Computed values

OH-terminated amorphous SiO₂ (4.1 OH nm⁻²), reaction O-[C4H12NSi]* + AlMe3 → O-AlMe2* + [C4H12NSi]Me (AlMe3 = trimethylaluminium) at a full inhibitor layer of bis(dimethylamino)dimethylsilane (bound by SiMe2(NMe2)2 + H* → SiC4H12N* + C2H7N; 2.1 per nm²), less one molecule per cell,, 1.45 nm² cell; HSE06-D3(BJ)//r2SCAN+rVV10 (remark: not checked against measurements; one patch of a glass that a learned potential made; the reference layer relaxed to a lower form; the slab has a lower form); transition-state level, with the zero of energy at the separated reactants 0.98 eV; transition-state energy relative to the adsorbed state 2.14 eV; ΔE, separated reactants → adsorbed products -0.85 eV; ΔE_rxn (separated reactants → separated products) 0.20 eV